Computed values

[PBEsol] In3MgCa2Sr2 in R3m: volume = 30 Å³ per atom
[PBEsol] tetragonal GeP in I4mm: density of states within about 0.4 eV of the Fermi level = 0.254 states/eV per atom
[PBEsol] LaOAt, neutral At vacancy in a sheet, 24-atom cell (remark: doubtful): electron affinity = 3.0 eV
[SevenNet-l3i5 (machine-learned potential)] PdK5O2Br in P4/mmm, substitutional calcium impurity at the potassium site (CaK) (10-fold site), 1 in 20: substitution energy = -0.4 eV
[LDA] CuSc6TeSe in P-6: calculated band gap = 0.0 eV
[HLE17] MoWSi3C5 in R3m (remark: doubtful: the average over energy may be far from the value at the Fermi level itself, and can even change the other way): density of states within about 0.4 eV of the Fermi level = 0.405 states/eV per atom
[Stillinger-Weber (force field)] CdZn2SeTe2 in I-4m2: shear modulus (Hill average) = 23.84 GPa, Young's modulus (Hill average) = 62.60 GPa, elastic constant C11 = 81.69 GPa, elastic constant C12 = 36.21 GPa, elastic constant C13 = 46.01 GPa, elastic constant C33 = 84.58 GPa
[SevenNet-0 (machine-learned potential)] VSr3N3 in Cmcm, neutral nitrogen vacancy (Vac_N) (site 1 of 2), 28-atom cell, from the pure elements: formation energy = 3.7 eV
[TPSSh] Sc3PdAg3O8 in C2/m, neutral Sc vacancy (site 1 of 2), 30-atom cell (remark: doubtful: the moment doesn't fit the electron count, so bands are partly filled on this k-mesh): calculated widest gap near the Fermi level = 0.618 eV, calculated gap between filled and empty levels = 0.000 eV, net spin moment of the cell = 1.499 μB, largest spin moment on one atom = 0.167 μB
[r2SCAN+SOC] ZnScLa2(110) surface in P4mm, 5.0 Å film (remark: doubtful: it includes the strain energy of another functional's geometry): surface energy = 0.9 J/m²
[mBEEF] InHf2C in R3m, substitutional niobium impurity at the hafnium site (NbHf) (site 1 of 2), 1 in 14: density of states within about 0.4 eV of the Fermi level = 0.311 states/eV per atom
[HSE06] RbO2F2 in C2/m (remark: doubtful: it includes the strain energy of another functional's geometry): formation energy = -0.8 eV per atom
[r2SCAN] Ga5Mg(010) surface in C2/m, 8.0 Å film: density of states within about 0.2 eV of the Fermi level = 0.365 states/eV per atom
[PBEsol+DMFT] InVF3 in Pm-3m, substitutional titanium impurity at the vanadium site (Ti_V), 1 in 6: largest lasting moment of a d shell in the paramagnet = 2.951 μB, largest instantaneous moment of a d shell = 2.990 μB
[HSE06] BaCrO4 in I41/amd, (100) surface, 7.8 Å film: electron affinity = 3.7 eV
[SevenNet-0 (machine-learned potential)] Cd2SSe in P-1, substitutional chlorine impurity at the sulfur site (ClS) (site 1 of 2), 1 in 9 (remark: doubtful): substitution energy = -0.8 eV
[HSE06] HgSbP in P3m1, substitutional bismuth impurity at the antimony site (BiSb), 1 in 9: density of states within about 0.4 eV of the Fermi level = 0.257 states/eV per atom
[PET-MAD-S 1.6 (machine-learned potential)] Pt5Se8Te2 in P3m1, neutral platinum vacancy (VPt) (site 1 of 5), 45-atom cell, from the pure elements (remark: doubtful: it includes the strain energy of another functional's geometry): formation energy = 3.4 eV
[HSE06] IrCu3 in R-3m, (11-20) surface, 5.2 Å film: work function = 4.5 eV
[LDA] Y2SSe2 in C2/m: calculated band gap = 0.9 eV
[SevenNet-0+D3(BJ) (machine-learned potential)] ZrS2Br2 in C2/m: volume = 25 Å³ per atom
[HSE06] HfPd5Cu2 in I4/mmm, (100) surface, 6.0 Å film (remark: doubtful: it includes the strain energy of another functional's geometry): surface energy = 1.7 J/m²
[r2SCAN] Sc2Mn2Ga2C in C2/m: volume = 14 Å³ per atom
[r2SCAN] Zn2Ca3Sr in P4mm, neutral strontium vacancy (VSr), 24-atom cell: mean outward shift of the defect site's first shell of neighbours = 0.029 Å, largest shift of a host atom = 0.394 Å